Formula; Space group; Case; Theory; Remark; Result
amorphous SiO2 with 4.1 OH per nm²; -; reaction O-H* + WCl5 → O-WCl4* + HCl, 1.45 nm² cell, gas at 10 Pa; transition-state theory on rev-vdW-DF2//r2SCAN+rVV10; "this method missed its lab check on sticking probabilities; a lower path may exist; one patch of a glass that a learned potential made; the saddle may be that of another motion; the slab has a lower form"; "log10 of the site-normalized net reaction rate in s⁻¹ at 150 °C, with competing channels neglected 3.5; log10 of the site-normalized net reaction rate in s⁻¹ at 250 °C, with competing channels neglected 2.7; log10 of the site-normalized net reaction rate in s⁻¹ at 350 °C, with competing channels neglected 2.2; log10 of the site-normalized net reaction rate in s⁻¹ at 450 °C, with competing channels neglected 1.9"
gaseous propane (C3H8); -; C atom (bonded to 2 H and 2 C), single molecule in vacuum; r2SCAN on r2SCAN+rVV10 geometries; -; "ground-state QTAIM charge of C 0.03 e; final-state Bader charge of C, including the core-hole charge -1.10 e"
gaseous triethylborane (BEt3); -; "C atom (bonded to 3 H and C; one of 3 alike), single molecule in vacuum"; r2SCAN on r2SCAN+rVV10 geometries; -; "ground-state QTAIM charge of C 0.02 e; final-state Bader charge of C, including the core-hole charge -1.07 e"
monoclinic ZrO2(-111), hydroxylated (4.5 bridging OH per nm²); -; "H2 adsorbed on a full inhibitor layer of aniline (bound by aniline + OH* → C6H6N* + H2O; 2.3 per nm²), 1.33 nm² supercell"; HSE06-D3(BJ)//r2SCAN+rVV10; r2SCAN+rVV10 missed its lab check on layers' densities and losses; adsorption energy of the intact molecule, negative when bound -0.11 eV
Ge(100)-(2×1) surface made up of H–Ge–Ge–OH dimers with all OH groups on one side of the row; -; "band of the antisymmetric deformation of CH3 bonded to N (mixed with the antisymmetric deformation of CH3 bonded to C; scissor of CH2 bonded to C and N; 6 modes per cell) at the reacting site after the step O-H* + Hf(NEtMe)4 → O-Hf(NEtMe)3* + HNEtMe, cell area 1.3 nm²"; r2SCAN+rVV10; the product may have lower forms; "harmonic frequency ω of the band's lowest-frequency mode 1434 cm^-1; upper end of the band's harmonic frequency range 1504 cm^-1; harmonic frequency (E ⊥ surface) 1468 cm^-1; harmonic wavenumber for an electric field parallel to the surface 1482 cm^-1"
alpha-Al2O3; -; C–Si defect pair (CO–SiAl), charge -1, atom: Al with 1 C at 1.86 Å and 5 O at 1.89 to 2.06 Å, 1.9 Å from the defect; HSE06 ΔSCF on r2SCAN geometries; such values missed their lab check, which had only other elements; Al 2p core-level shift relative to the perfect crystal -1.74 eV
pair of neutral Nb and Tc atoms in vacuum; -; lowest-energy spin-unrestricted solution found; scalar-relativistic r2SCAN; -; "⟨S²⟩ value at R = 0.7 Å 2.01; ⟨S²⟩ value at R = 0.8 Å 0.40; ⟨S²⟩ value at R = 0.9 Å 0.00; ⟨S²⟩ value at R = 1 Å 0.00; ⟨S²⟩ value at R = 1.1 Å 0.21; ⟨S²⟩ value at R = 1.2 Å 0.33"
BPSG with an atomic ratio B:P:Si = 3:2:14 (modeled as Si28B6P4O75); -; reaction P=O + H2O → P(OH)-OH of one molecule with one P=O bond, at one 1.45 Å bond picked as typical, with the attacked P bonded to O at 1.45, O at 1.57, O at 1.57 and O at 1.58 Å, and the double bond's O to P at 1.45 Å, the 1st of 2 such; r2SCAN on r2SCAN+rVV10 geometries; "not checked against measurements; the glass is a bond-switching model; other bonds change too"; energy of the unreacted molecule adjacent to the bond vs. the isolated molecule and guest-free glass -0.42 eV
InGaZnO4 in the amorphous phase; -; 24 In atoms, defect-free quenched configuration #3; DFT-r2SCAN; "not checked against measurements; a learned potential made the glass"; "In 1s XPS binding energy shift from the all-In average (initial-state approximation, mean of the 12 sites coordinated to 5 O) 0.07 eV; In 1s XPS binding energy shift from the all-In average (initial-state approximation, mean of the 12 sites coordinated to 6 O) -0.07 eV"
gas-phase dissociative ionization e⁻ + Ru(chd)(CO) → Ru(CO) + chd⁺ + 2 e⁻; -; chd: 1,3-cyclohexadiene; ωB97M-V//ωB97X-D3(BJ); not checked against measurements; thermodynamic threshold (T = 0 K) 10.40 eV
gaseous AuBr3⁺; -; doublet, rearranged, cation of: gold tribromide; ωB97X-D3(BJ); -; minimum internuclear distance r_min(Au–Br) 2.350 Å
near-interfacial V_O defect containing 2 added F atoms, a-SiO2 on a-InGaZnO4; -; within non-crystalline SiO2, 1.6 Å from interface no. 1; HISS; "one site in one model; shallow levels aren't counted"; equilibrium charge state over the entire bandgap of amorphous InGaZnO4 0.00 e
Sr-substituted polar orthorhombic Hf0.5Zr0.5O2 with Sr on 6.25% of cation sites and 3.12% of the O sites vacant to compensate it; -; stress-free boundary conditions, one quasirandom Hf15Zr15Sr2O62 simulation cell, whole-cell polarization switching that swaps polar and spacer layers; r2SCAN+rVV10; -; "volume per cation at the transition state 34.18 Å3; calculated band gap Eg (at the transition state) 4.22 eV"
the reaction Al(C2H5)(Cp)* → Al(C2H5)* + (Cp)* on Al/Rh-terminated RhAl(110); -; -; rev-vdW-DF2; this method puts whole depositions too far uphill; reaction energy E_rxn, non-interacting separate adsorbates 0.03 eV
SiClCH2CHCH2(a) → CH2CHCH2(a) + SiCl(a), CoSi(100), Co/Si termination; -; -; harmonic transition-state theory on rev-vdW-DF2; this method missed its lab check on barriers; "log10 of the rate constant of the forward reaction in s⁻¹ at 200 °C 3.1; log10 of the rate constant of the forward reaction in s⁻¹ at 300 °C 4.9; log10 of the rate constant of the forward reaction in s⁻¹ at 400 °C 6.1; 300 °C reverse rate constant per site at unit coverages, log10(k/s⁻¹) 6.9"
GaN; P63mc; Sb on N's site at the prismatic stacking fault on (11-20), with a shift of 1/2[1-101], charge 0; DFT-r2SCAN; -; "Bader charge of Sb at the site nearest the fault plane -0.72 e; distance between antimony and its closest atom, for Sb on the site nearest the fault plane 2.392 Å; Bader charge on Sb in the bulk-like region far from the fault -0.71 e; nearest-neighbor distance of Sb far from the fault 2.375 Å; relaxation volume far from the fault 24.4 Å3"
bare W(110); -; "Br atom (in Br4Hf; bonded to Hf, and to 3 W of the surface; one of 2 alike) of reacted HfBr4 (split into Br2Hf (on W) and 2 × Br (on W)), coverage 0.88 per nm²"; r2SCAN on r2SCAN+rVV10 geometries; other products may be lower; "ground-state QTAIM charge of Br -0.57 e; final-state Bader charge of Br, including the core-hole charge -0.10 e; Bader electrons gained by the adsorbate upon core-hole creation (overestimates the charge transfer) 0.63"
gaseous TaCl4(StBu); -; -; PBE0-D3(BJ); -; "permanent dipole moment 3.65 D; HOMO level -7.98 eV; calculated E_LUMO − E_HOMO 4.47 eV; zero point energy 338.8 kJ mol⁻¹; S°(298 K) 524 J/(mol K); harmonic wavenumber of the most intense infrared absorption 363 cm^-1"
clean Si(001)-(2×1) under −1.5% biaxial strain; -; "reaction Si2H6(g) → SiH3* + SiH3* (dissociative adsorption; the two halves go to facing atoms of two dimer rows) at whichever two nearby dimer atoms give the lowest path (bare Si and bare Si), 2.29 nm² surface cell"; transition-state theory on rev-vdW-DF2//r2SCAN+rVV10; "r2SCAN+rVV10 missed its lab check on barriers; a state with two lone dangling bonds may have a lower, spin-polarized form"; "common logarithm of the rate constant in s⁻¹ for the adsorbed reactant to cross the barrier at 800 °C 10.0; common logarithm of the rate constant in s⁻¹ for the adsorbed reactant to cross the barrier at 1000 °C 10.4"
gaseous TaCl5⁻; -; doublet, anion of: tantalum pentachloride; ωB97X-D3(BJ); -; "shortest Ta–Cl bond length (central atom to ligand) 2.324 Å; longest center-to-ligand Ta–Cl distance 2.405 Å; smallest ∠(Cl–Ta–Cl) 90 deg; maximum bond angle θ(Cl-Ta-Cl) 180 deg"
gaseous Si(NMe2)2; -; name: bis(dimethylamido)silicon; ωB97M-V without VV10//ωB97X-D3(BJ); -; total dipole moment 1.83 D
CH2N_ads → HCN_ads + H_ads on silicon-terminated CoSi2(111); -; -; harmonic transition-state theory on optB88-vdW//rev-vdW-DF2; the same calculation in rev-vdW-DF2 missed its lab check on barriers; "log10 of the rate constant of the forward reaction in s⁻¹ at 200 °C 0.7; log10 of the rate constant of the forward reaction in s⁻¹ at 300 °C 2.8; log10 of the rate constant of the forward reaction in s⁻¹ at 400 °C 4.3; 300 °C reverse rate constant per site at unit coverages, log10(k/s⁻¹) 4.6"
adsorbate-free Ru(0001); -; "band of the C-H stretch of CH3 bonded to N (the highest in wavenumber of 5 such; one mode per cell) at the reacting site after the step Hf(NMe2)4 → Hf(NMe2)3* + NMe2*, cell area 1.0 nm²"; rev-vdW-DF2; the product may have lower forms; ⟨d⟩ of the stretching bonds 1.098 Å
bare Cu(111); -; "reaction RuO4 → RuO3* + O* at a full inhibitor layer of methanethiol (bound by MeSH → CH3S* + ½ H2; 6.1 per nm²), 1.48 nm² cell, gas at 10 Pa"; transition-state theory on optB88-vdW//r2SCAN+rVV10; "not checked against measurements; the adsorbed precursor is ionized, so this holds only at about one per cell; with estimated vibrations"; log10 of the surface reaction rate constant relative to the adsorbed state, k in s⁻¹, T = 250 °C 9.7
Hacac adsorbed on Si-terminated IrSi(011) (axes b < a < c); -; Hacac: acetylacetone (enol); detailed balance with unit sticking on optB88-vdW//rev-vdW-DF2; the same calculation in rev-vdW-DF2 missed its lab check on binding energies; "base-10 logarithm of the desorption rate constant in s⁻¹ at 200 °C 1.8; base-10 logarithm of the desorption rate constant in s⁻¹ at 300 °C 4.8; base-10 logarithm of the desorption rate constant in s⁻¹ at 400 °C 6.9"
SiF2 on the Si-terminated (110) surface of Mo5Si3; -; -; r2SCAN+rVV10//rev-vdW-DF2; the same calculation in rev-vdW-DF2 missed its lab check; "Ead (negative = bound) -2.60 eV; formation energy (gas-phase references: HF, SiH4, H2) -3.46 eV"
pair of neutral Li and Br atoms in vacuum; -; lowest-energy electronic solution found, head-on encounter, energy as ECM; scalar-relativistic MP2; not checked against measurements; distance of closest approach at 1000 eV 0.2847 Å
pair of neutral Ca and Rh atoms in vacuum; -; ΔE = E_pair − ΣE_atom, lowest electronic state identified; scalar-relativistic MP2; "not checked against measurements; far from CCSD(T), as second order isn't enough"; "interaction potential at an internuclear distance of 1.4 Å 11.83 eV; interaction potential at an internuclear distance of 1.5 Å 5.197 eV; interaction potential at an internuclear distance of 1.6 Å 1.331 eV"
periclase (MgO); -; Au incorporated on the Mg sublattice (AuMg), 1 × 10^20 defects per cm^3, each with charge +1 and 2 unpaired electrons, no phonon scattering by free carriers; HSE06 (partly with r2SCAN force constants) + T-matrix and Boltzmann transport; "the same calculation in r2SCAN missed its lab check on dopants that give free carriers; the defect's scattering is probably a little low; leaves out scattering by the defect's spin or reorientation"; "κL at 200 K 50.4 W/m·K; κL at 400 K 29.4 W/m·K; κL at 600 K 19.9 W/m·K"
clean molybdenum (110) surface; -; "bis(ethylcyclopentadienyl)ruthenium adsorbed on a full inhibitor layer of bis(dimethylamino)dimethylsilane (bound by SiMe2(NMe2)2 → SiC6H17N2* + ½ H2; 2.0 per nm²), less one molecule per cell,, 1.54 nm² supercell"; rev-vdW-DF2//r2SCAN+rVV10; not checked against measurements; adsorption energy of the intact molecule, negative when bound -1.87 eV
wurtzite Al0.75Sc0.25N:C,O (4.17% C and 4.17% O on an anion-site basis); -; fully relaxed Al36Sc12C2N44O2 supercell, one special quasi-random structure; DFT-HSE06; the same calculation in r2SCAN+rVV10 missed its lab check; "optical dielectric constant normal to the c-axis 4.64; optical dielectric constant along the c-axis 4.97"
pseudomorphic Ru on bare cubic TaN(100); -; -; r2SCAN+rVV10; -; εxx = εyy relative to bcc (100) at equal atomic volume (positive = tension) 3.7 %